Computed values

## ordered AlSb0.5As0.5 (P-4m2), B interstitial (B_i), atomically ordered alloy, each species in equilibrium with its pure elemental phase
DFT-HSE06 results
remark: a lower state may be missing; not checked against measurements
formation energy with Fermi level in mid gap: 3.66 eV
most stable charge with Fermi level in mid gap: 0.00 e
formation energy with Fermi level at valence band top (charge +1): 3.08 eV
formation energy with Fermi level at valence band top (charge 0): 3.66 eV
formation energy with Fermi level at valence band top (charge -1): 4.75 eV

## N in-diffusion at θ-CuAl2(001) (Al termination), 9.6 nitrogen adatoms per square nanometer (7 per cell), all left on the surface but the most weakly bound, which moves from its best buried site no deeper than 2.15 Å to its best site 2.15 to 5 Å deep
BEEF-vdW on rescaled rev-vdW-DF2 geometries results
remark: not checked against measurements; the layer reconstructs the surface, and other reconstructions may be lower; a whole plane shifted sideways, so it may depend on the slab's size; metastable, as a structure with another adatom moved lies lower; the saddle leads to a state with another adatom moved; not the effective barrier, as the route passes a lower minimum that would trap the atom
energy of the saddle point relative to the starting site (without zero-point energy): 1.36 eV

## bare rutile SnO2(110), ordered monolayer of the carboxylic acid C13H23F3O2 (R-COOH → RCOO* + H*, R = 12,12,12-trifluorododecyl, H* on a surface anion)
optB88-vdW on rev-vdW-DF2 geometries results
remark: this kind of calculation missed its lab check; sensitive to the slab's thickness; at one density or more, not every molecule is bonded to the surface; at one density or more, protons moved, so the layer isn't quite the equation's product
packing density with the lowest energy per molecule (out of 2.33, 3.11 and 4.66): 2.33 molecules/nm²

## the aqueous cleavage of the Si-H bond of SiF3-H by NH2O⁻, 3 further explicit waters, etchant at 1 mol/L, associative path
r2SCAN-D4/SMD//B3LYP-D4 results
remark: this method missed its lab check
Gibbs energy of the fourth transition state relative to the separated reactants (Si-H breaks and H transfer, 25 °C): -49.2 kJ/mol
Gibbs energy of the product complex relative to the separated reactants (25 °C): -154.5 kJ/mol

## amorphous SiO2 with a surface OH density of 4.1 nm⁻², reaction O-H* + O-Pd(hfac)* → (O)2Pd* + Hhfac (later ligand exchange; following O-H* + Pd(hfac)2 → O-Pd(hfac)* + Hhfac; the grafted Pd is bonded to one O and one OH of the surface), periodic cell with a 1.45 nm² cross section
RPBE//r2SCAN+rVV10 results
remark: r2SCAN+rVV10 missed its lab check on barriers; may be largely strain; one patch of a glass that a learned potential made
activation barrier (largest rise from a minimum to a saddle): 1.70 eV
reverse barrier (from the adsorbed products): 0.12 eV

## wet-etch step in which aqueous OH⁻ with N(CH3)4⁺ cleaves the Ge-Ge bond of GeH(OH)2-GeH3 (cluster model of Ge), with 3 extra water molecules treated explicitly, 1 mol L⁻¹ preassembled etchant, via an associative pathway
r2SCAN-D4/SMD//B3LYP-D4 results
remark: this method missed its lab check
Gibbs energy of the product complex relative to the separated reactants (25 °C): -5.3 kJ/mol

## beta-Ga2O3 (C2/m), Ti on Ga's site next to a vacancy of O, on the Ga site with 6 O neighbours at a mean 2.00 Å and the O site with 3 Ga neighbours at a mean 1.87 Å, net spin 1 μB at charge +2 and 0 μB at charge +1, in a metastable form at charge +2
DD-r2SCAN results
remark: one charge is never the lowest (negative U); the pair isn't bound at some charges; such barriers missed their lab check, and real ones can be far lower
classical capture barrier from the configuration-coordinate curves (electron capture at charge +2): 0.51 eV
Marcus capture barrier (electron capture at charge +2): 0.48 eV

## F-terminated wurtzite ZnO(10-10) with 11.9 F/nm², ligand transfer F* + SiF2Cl2 → Cl* + SiF3Cl, which hands Cl to a top Zn atom (originally bonded to 4 F and 1 O), lateral cell area of 1.34 nm²
r2SCAN+rVV10 results
remark: the surface is metastable, as it has a lower form
zero-point correction to the activation barrier (from the adsorbed state): 0.00 eV
zero-point correction to the transition-state energy (relative to the separated reactants): 0.02 eV
zero-point correction to the adsorption energy before reaction: 0.02 eV
zero-point correction to the reaction energy (from the separated reactants to the separated products): 0.01 eV